Calculated properties

HSE06 ΔSCF on r2SCAN geometries predicts that an In atom (with a share of the trapped electrons; neighbours O at 2.18, 2.27, 2.35 and 2.41 Å; nearest metal Zn at 2.74 Å; 1.62 Å from the defect) at an O vacancy (charge 0; the missing O was bonded to 1 In and 3 Zn; nearest metals In at 1.6 Å, Zn at 1.8 Å, Zn at 2.2 Å, Zn at 2.6 Å and In at 3.2 Å) in a-InGaZnO₄ (remark: not checked against measurements; a learned potential made the glass) has a core-level In 3d binding-energy shift (relative to its element's mean in the defect-free film) of -0.47 eV.